{"formula": "the reactant complex of the gas-phase ligand exchange Hf(N(CH3)2)3Cp + AlH3 → HfH(N(CH3)2)3 + AlH2Cp", "case": "singlet", "xc": "ωB97X-D3(BJ)", "Hf-C distance (bond that the reaction breaks) [Å]": 2.49, "Hf-C Mayer bond order (bond that the reaction breaks)": 1.81, "Al-H distance (bond that the reaction breaks) [Å]": 1.66, "Al-H Mayer bond order (bond that the reaction breaks)": 0.58, "Hf-H distance (bond that the reaction forms) [Å]": 2.11, "Hf-H Mayer bond order (bond that the reaction forms)": 0.36}